Computed values

## hydroxyl-covered hexagonal La2O3(0001) bearing 10.0 OH groups per square nanometer, C atom (in C2H6AlO; bonded to 3 H and C) of the adsorbed product of the step O-AlEt2* + H2O → O-AlEt(OH)* + C2H6 (earlier: AlEt3 monomer binds at O-H and loses Et as C2H6), surface coverage 0.83 nm⁻²
PBEsol ΔSCF on r²SCAN+rVV10 geometries results
remark: not checked against measurements; one of several forms of this termination; the surface is metastable, as it has a lower form; the product may have lower forms; a little less sure, as it converged slowly
C 1s core-level shift with respect to C bound to 3 H and one C in gas-phase triethylaluminum: -1.35 eV

## bare AlN(10-10), C atom (bonded to H, 2 C and Ru; one of 5 alike) of adsorbed RuCp2 (with a ligand detached from its metal), coverage 1.08 per nm²
HSE06 ΔSCF on r²SCAN+rVV10 geometries results
remark: not checked against measurements; partly dissociated, with a bond stretched by over 18%
core-level C 1s binding-energy shift (relative to C bonded to H, 2 C and Ru in gaseous RuCp2): 0.80 eV

## O substituting for N near the interface of Al2O3 on GaN(0001), interface 1 (Al2O3 on Ga-polar GaN(0001)), 0.9 Å into the GaN
TASK results
remark: one site in one model; shallow levels aren't counted
most stable defect charge state with the Fermi energy at the valence-band maximum of GaN: 1 e
lowest-energy charge state with the Fermi level at the GaN CBM: -1 e

## wurtzite ZnO, copper–silicon defect pair (Cu_Zn–Si_Zn), charge +2, spin 1/2, about C1 symmetry, nucleus: O with 1 Cu at 1.89 Å and 3 Zn at 1.95 to 2.03 Å, 1.89 Å from the atom with the most spin
DFT-HSE06 results
spin-up minus spin-down p occupation in the atom's PAW sphere: 0.050 electrons

## the reaction SiH2Cl2* → SiH2Cl* + Cl* on Ni/Si-terminated NiSi(111) precovered with 0.6 iPr-dad per nm², 1.54 nm² cell, iPr-dad: 1,4-diisopropyl-1,4-diazabutadiene
RPBE//rev-vdW-DF2 results
remark: not checked against measurements
surface reaction energy ΔE, each adsorbate in its own cell: -1.19 eV

## Ru [P63/mmc], atomic silicon adsorbed on the (0001) surface, Si at the square-microfacet, close-packed A step of an unreconstructed (01-19) surface (A and B steps alternate, terraces 10.5 Å wide on average), one Si per 8.1 Å of step edge, with 2 Ru neighbours at the step foot, 2 at the step edge and 1 on the terrace
r²SCAN+rVV10 on rescaled PBEsol geometries results
remark: not checked against measurements
E − E(most stable terrace site): -1.17 eV

## gas-phase proton-transfer reaction BI(CH3)2 + HI → BI2CH3 + CH4
PBE0-D3(BJ)//ωB97X-D3(BJ) results
remark: the same calculation in ωB97M-V missed its lab check on activation energies
Δ‡H at 298 K (singlet PES, referenced to separated reactants): 73.2 kJ/mol

## c-In2O3, nickel-for-indium substitution (Ni_In), S6-symmetric In site, charge -1, 2 unpaired electrons, free-carrier scattering excluded, 1×10²⁰ defects cm⁻³
PBEsol (partly with r²SCAN force constants) + T-matrix and Boltzmann transport results
remark: the same calculation in r2SCAN missed its lab check on dopants that give free carriers; the defect's scattering is probably a little low; leaves out scattering by the defect's spin or reorientation
phononic thermal conductivity k_ph at 200 K: 20.7 W/(m K)
phononic thermal conductivity k_ph at 400 K: 8.93 W/(m K)
phononic thermal conductivity k_ph at 600 K: 5.96 W/(m K)

## amorphous SiO2 with a surface OH density of 4.1 nm⁻², reaction O-H* + SiMe4 → O-SiMe3* + CH4 (first ligand exchange), cell area 1.45 nm²
r²SCAN+rVV10 results
remark: one patch of a glass that a learned potential made; the reference surface relaxed to a lower form
product bond length r(Si–O) for the newly formed bond: 1.69 Å

## monoclinic Ga2O3, sulfur–vacancy defect pair (S_O–V_O), O sites with 3 Ga ligands, mean bond length 1.91 Å, and 3 Ga ligands, mean bond length 1.91 Å, net spin moment 1 μB when the charge is +1 and 0 μB when it is 0, metastable geometry at charge 0
DD-r²SCAN results
remark: one charge is never the lowest (negative U); one vibration describes it poorly; the host also self-traps holes; such barriers missed their lab check, and real ones can be far lower
classical hole capture barrier at charge 0 from the configuration coordinate diagram: 1.09 eV
Marcus-theory energy barrier to hole capture, initial charge 0: 0.75 eV

## an extra Ag atom in amorphous LaAlO3, charge -1, Fermi level at mid-gap, mean over cells' lowest sites
PBEsol on r²SCAN geometries results
remark: not checked against measurements; a learned potential made the glass
solution energy relative to bulk Ag: 2.95 eV
dissolution energy with respect to a free Ag atom: -0.14 eV

## interstitial H near the interface of amorphous Al2O3 on amorphous Si3N4, 3.8 Å into the amorphous Si3N4 from interface 2, bonded to 1 N at charge +1, bonded to 1 Si at charge -1
DFT-r2SCAN results
remark: one site in one model; shallow levels aren't counted; its depth differs with its charge
stable charge state at the VBM of amorphous Si3N4: 1 e
thermodynamically stable charge state for E_F at the a-Si3N4 CBM: -1 e

## rutile SnO2 [P42/mnm], molybdenum-for-tin substitution (Mo_Sn), ground-state configuration in each charge state
DFT-r2SCAN results
remark: the supercell may bias an open shell's anisotropy; not checked against measurements
formation energy shift per percent of tensile biaxial (001) strain, q = +1, at E_F = E_V: 88 meV/%
strain sensitivity of the charged-state formation energy at the VBM, q = +1, uniaxial tensile stress along [100], signed per unit tensile strain: 18 meV/%

## RuSi [Pm-3m], indium-for-ruthenium substitution (In_Ru), chemical potentials bounded by the elemental phases or spontaneous vacancy formation, competing compounds not considered
optB86b-vdW on r²SCAN geometries results
remark: not checked against measurements; may not be converged with the cell's size
solution energy of In under Ru-rich conditions, relative to bulk In: 4.59 eV
solution energy of In under Si-rich conditions, relative to bulk In: 3.99 eV

## an O vacancy with added F near the interface of SiO2 on Si(001) (model 2), 0.8 Å into the Si from interface 1
DFT-r2SCAN results
remark: one site in one model; not checked against measurements
F binding energy for a Fermi level at the top of the Si valence band, measured from interstitial F lying 7.2 Å into the Si (positive means bound): 1.43 eV
fluorine binding energy relative to its interstitial position 7.2 Å into the silicon (Fermi energy at the centre of the Si band gap, positive if favourable): 1.43 eV
energy released on capture of an interstitial F atom from 7.2 Å inside the Si (E_C − E_F = 0 in Si): 1.54 eV

## clean Rh(111), band of the in-plane vibration of H bonded to three Rh (the higher in wavenumber of 2 such; 5 modes per cell) at the reacting site before the step SiH3* → SiH2* + H* (earlier: SiH4 dissociates at its bond to H), 1.0 nm² surface cell
rev-vdW-DF2 results
remark: such values missed their lab check in r2SCAN+rVV10; two H had left the Si atom beforehand, which the equation doesn't show
intensity-weighted centroid of the harmonic frequencies: 726 cm⁻¹